Calculated properties

| crystal | space group | system | functional | remark | result | measured |
|---|---|---|---|---|---|---|
| hexagonal Hf3CsTe3 | P6_3/m | (11-20) surface | r2SCAN+rVV10 | - | surface energy 0.3 J/m² | - |
| tetragonal LuBa2Si2O6F3 | P4/mmm | - | r²SCAN | - | net magnetic moment 0.0 μB per atom | - |
| cubic Ga3InSb4 | P-43m | - | r2SCAN+rVV10 | - | density 5.61 g/cm³; energy above competing phases 12 meV/atom; cohesive energy 3.04 eV/atom | - |
| hexagonal SnPtSr | P-62m | (11-21) surface, slab: large | RPBE | relaxed again to a volume 9% larger than its try's | adsorption energy of H by RPBE -0.19 eV; adsorption energy of CH3 by RPBE 0.80 eV; adsorption energy of H less that of CH3 by RPBE -0.99 eV | - |
| trigonal Al2Ta4C3 | P-3m1 | (0001) surface | r²SCAN | - | surface energy 1.7 J/m² | - |
| trigonal NbTa2B6 | P-3m1 | - | r²SCAN | - | bulk modulus 288 GPa | - |
| cubic Ni17B8 | Fm-3m | (111) surface, no spin | r²SCAN | - | surface energy 1.9 J/m² | - |
| CuSO3F | Pbca | - | r2SCAN+rVV10 | - | hole self-trapping energy 0.63 eV; depth of the self-trapped hole's level 1.23 eV | - |
| orthorhombic Al2ZnP2S | Pmn2_1 | - | r²SCAN | - | net magnetic moment 0.0 μB per atom | - |
| orthorhombic Rh2NaB2 | Fddd | - | r²SCAN | - | volume 14 Å³ per atom | - |
| TaSbO5 | P21/c | - | r²SCAN | - | volume 12 Å³ per atom | - |
| tetragonal Zn11Cu2Pt7 | P4/mmm | - | r²SCAN | - | net magnetic moment 0.0 μB per atom | - |
| trigonal Al2Ti4C3 | P-3m1 | (0001) surface, sites: 1 | RPA, on RPBE's structures | - | adsorption energy of H in the RPA 0.12 eV; adsorption energy of N in the RPA -1.56 eV; adsorption energy of H less that of N in the RPA 1.68 eV | - |
| YScGa2 | Cmcm | elements: metals | r²SCAN | - | energy of the cheapest swap of two unlike atoms 0.79 eV | - |
| rhombohedral MgSO4 | R-3c | no spin | r²SCAN | - | formation energy -2.1 eV per atom | MgSO4 (phase not stated): formation enthalpy -1278 kJ/mol (298 K) |
| cubic spinel Zn2GeO4 | Fd-3m | (110) surface | r²SCAN | - | surface energy 1.2 J/m² | - |